Task: estimate the RPBE result for La2LuScO6 (space group Pm) (remark: doubtful: it includes the strain energy of another functional's geometry).
Answer: alloy formation enthalpy from the P21/m parent compounds LaLuO3 and LaScO3 6.367 meV atom⁻¹